Simulation summary

| formula | space group | case | functional | remark | result |
|---|---|---|---|---|---|
| WSSe | P6̄m2, hexagonal | under biaxial strain of -1% in the (0001) plane | LDA | doubtful | conduction-band effective mass 0.43 m_e |
| scandium titanium nitride Sc₂TiN₃ | Cmcm, orthorhombic | - | r2SCAN+D3(BJ) | doubtful | relative energy E_rel (reference: I4/mmm ordering) -0.448 meV per atom |